DFT results

PBE+U gives the cadmium manganese zinc sulfide CdMnZnS3 in #44 (+1.5% (001) biaxial strain) a max. atomic spin moment ms of 4.478 Bohr magnetons.